Simulation summary

intermetallic Co3Ni3Pt in P6_3/m by DFT-r2SCAN => EFG asymmetry parameter η at the Ni site 0.24